Calculated properties

crystal  space group  case  theory  result
CsIF  I4/mmm, #139  (110) surface, 6.2 Å film  DFT-PBEsol  computed band gap 2.3 eV
Sc2Mo2C3  C2/m, #12  -  DFT (r2SCAN)  shortest distance between two atoms 2.041 Å
TiPt2Al  P4/mmm, #123  (110) surface, 4.0 Å film  MS-B86bl  computed band gap 0.0 eV
Co2Pt2Cu3  C2/m  -  HISS  density of states within about 0.2 eV of the Fermi level 0.246 states/eV per atom; spin polarisation near the Fermi level -9.19 %; largest spin moment on one atom 2.484 μB